Within r²SCAN, Fe2Al3Ga in C2 (+1% biaxial strain in the (001) plane) is found to have a lowest zone-center optical phonon frequency (negative if imaginary) of 110.8 cm⁻¹.

RbTaO3 in R-3 was studied in r²SCAN, where its lowest zone-center optical phonon frequency (negative if imaginary) equals 82.79 cm⁻¹.

Within HSE, Ga2Mn in P4/mmm, tetragonal (remark: doubtful) is found to have a lowest zone-center optical phonon frequency (negative if imaginary) of 63.31 cm⁻¹.

Within PET-OMat-S+D3(BJ) (machine-learned potential), TiMnCu2S2Se2 in Fmm2, orthorhombic (remark: not the ground state) is found to have a lowest zone-center optical phonon frequency (negative if imaginary) of 51.82 cm⁻¹.